Simulation summary

rhombohedral BaNiCuZn (R3m)
functional: r²SCAN
per-atom electron population of the occupied Ba(5p) states: 6.0
normalized first moment of the occupied Ba 5p projected density of states about EF: -13.99 eV
per-atom electron population of the occupied Ni(3d) states: 9.1
normalized first moment of the occupied Ni 3d projected density of states about EF: -1.44 eV
per-atom electron population of the occupied Cu(3d) states: 9.8
normalized first moment of the occupied Cu 3d projected density of states about EF: -3.14 eV

monoclinic KF·4H2O (P21/c)
functional: r²SCAN+rVV10
per-atom electron population of the occupied F(2p) states: 5.7
occupied F 2p band centre relative to the VBM: -1.85 eV

La2YAl (P4mm)
functional: r²SCAN
per-atom electron population of the occupied Al(3p) states: 2.1
normalized first moment of the occupied Al 3p projected density of states about EF: -1.63 eV

orthorhombic SrFe3(PO4)3 (Imma)
functional: r²SCAN+U
per-atom electron population of the occupied Fe(3d) states: 6.0
occupied Fe 3d band centre relative to the VBM: -4.49 eV
per-atom electron population of the occupied P(3p) states: 1.0
occupied P 3p band centre relative to the VBM: -6.84 eV
per-atom electron population of the occupied O(2p) states: 5.1
occupied O 2p band centre relative to the VBM: -4.67 eV

orthorhombic GdAcO3 (Pnma)
functional: r²SCAN
per-atom electron population of the occupied Gd(5d) states: 1.2
occupied Gd 5d band centre relative to the VBM: -1.97 eV
per-atom electron population of the occupied Gd(4f) states: 7.1
occupied Gd 4f band centre relative to the VBM: -1.72 eV
per-atom electron population of the occupied Ac(6d) states: 1.1
occupied Ac 6d band centre relative to the VBM: -1.83 eV

monoclinic C12H16N4NiO4S (C2/c)
functional: r²SCAN+rVV10
per-atom electron population of the occupied C(2p) states: 2.8
occupied C 2p band centre relative to the VBM: -5.13 eV
per-atom electron population of the occupied O(2p) states: 4.9
occupied O 2p band centre relative to the VBM: -3.98 eV
per-atom electron population of the occupied S(3p) states: 1.2
occupied S 3p band centre relative to the VBM: -7.20 eV

monoclinic C8H10FN3O5 (P21)
functional: r²SCAN+rVV10
per-atom electron population of the occupied N(2p) states: 3.3
occupied N 2p band centre relative to the VBM: -5.06 eV
per-atom electron population of the occupied F(2p) states: 5.3
occupied F 2p band centre relative to the VBM: -4.82 eV

tetragonal Tl2CdSiTe4 (I-42m)
functional: r²SCAN+rVV10
per-atom electron population of the occupied Tl(6s) states: 1.9
occupied Tl 6s band centre relative to the VBM: -4.86 eV
per-atom electron population of the occupied Tl(6p) states: 1.2
per-atom electron population of the occupied Cd(4d) states: 10
occupied Cd 4d band centre relative to the VBM: -8.55 eV
per-atom electron population of the occupied Si(3p) states: 2.5

SrMgPd2Si2 (P-3m1)
functional: r²SCAN
per-atom electron population of the occupied Pd(4d) states: 9.4
normalized first moment of the occupied Pd 4d projected density of states about EF: -3.88 eV
per-atom electron population of the occupied Si(3p) states: 3.4
normalized first moment of the occupied Si 3p projected density of states about EF: -2.96 eV

Ca3Hf3TaN8 (R-3m)
functional: r²SCAN
per-atom electron population of the occupied Hf(5d) states: 2.0
normalized first moment of the occupied Hf 5d projected density of states about EF: -2.79 eV
per-atom electron population of the occupied Ta(5d) states: 2.7
normalized first moment of the occupied Ta 5d projected density of states about EF: -3.32 eV
per-atom electron population of the occupied N(2p) states: 4.3
normalized first moment of the occupied N 2p projected density of states about EF: -2.12 eV

trigonal Rb3Li2AgF9 (P-3m1)
functional: r²SCAN
per-atom electron population of the occupied Rb(4p) states: 6.0
normalized first moment of the occupied Rb 4p projected density of states about EF: -7.42 eV
per-atom electron population of the occupied Ag(4d) states: 8.7
normalized first moment of the occupied Ag 4d projected density of states about EF: -5.20 eV
per-atom electron population of the occupied F(2p) states: 5.7
normalized first moment of the occupied F 2p projected density of states about EF: -2.08 eV

TaRuRhGa (I-4m2)
functional: r²SCAN
per-atom electron population of the occupied Ta(5d) states: 3.7
normalized first moment of the occupied Ta 5d projected density of states about EF: -3.58 eV
per-atom electron population of the occupied Ru(4d) states: 7.4
normalized first moment of the occupied Ru 4d projected density of states about EF: -2.82 eV
per-atom electron population of the occupied Rh(4d) states: 8.3
normalized first moment of the occupied Rh 4d projected density of states about EF: -3.48 eV